Calculated properties

Calculations on CsAsS2 (C2/m) with r2SCAN+rVV10 yield an elastic shear modulus of 7 GPa and an elastic modulus of 17 GPa.
When GeO2 (amorphous) is measured, the Young's modulus is 43 GPa. When GeO2 (rutile structure, P42/mnm) is measured, the shear modulus is 150.8 GPa (298 K, isotropic average). With DFT (r2SCAN), we obtain for cristobalite-type GeO2 (P4_12_12) an elastic shear modulus of 26 GPa and an elastic modulus of 54 GPa.